compound  symmetry  case  theory  remark  result
Ti$_{2}$SnMoS$_{8}$  C2/m, No. 12  -  PBE  -  density of states within about 0.4 eV of the Fermi energy 0.408 states/eV per atom
ordered SnS$_{1.5}$Se$_{0.25}$Te$_{0.25}$  P3m1, No. 156  -  r²SCAN+rVV10  -  density of states within about 0.4 eV of the Fermi energy 0.320 states/eV per atom
ordered Hf$_{0.25}$Zr$_{0.75}$Si  Pmma, No. 51  -  PBE  -  density of states within about 0.4 eV of the Fermi energy 0.489 states/eV per atom
ScFe3Pt3P4  Amm2  no spin  PBE  -  density of states within about 0.4 eV of the Fermi energy 0.583 states/eV per atom; total energy with respect to the ferromagnetically initialised solution 11.16 meV per Fe atom
BaPb$_{3}$  R$\bar{3}$m, No. 166  -0.75% biaxial strain in the (0001) plane  r2SCAN  -  density of states within about 0.4 eV of the Fermi energy 0.470 states/eV per atom; average in-plane stress (tensile positive) -0.487 GPa
ordered TiSi$_{0.875}$Ge$_{0.125}$  P2/m, No. 10  -2.4% uniaxial strain along [100]  AM05  -  density of states within about 0.4 eV of the Fermi energy 0.602 states/eV per atom
WIr$_{3}$O$_{8}$  R$\bar{3}$, No. 148  +2.4% biaxial strain in the (0001) plane  PBEsol  -  density of states within about 0.4 eV of the Fermi energy 0.255 states/eV per atom; strain energy E$_{s}$ 12.16 meV atom⁻¹; average in-plane stress (tensile positive) 4.558 GPa
TaW3Se8  Pmm2  +1.5% biaxial strain in the (010) plane  PBE+D3(BJ)  doubtful  density of states within about 0.4 eV of the Fermi energy 0.253 states/eV per atom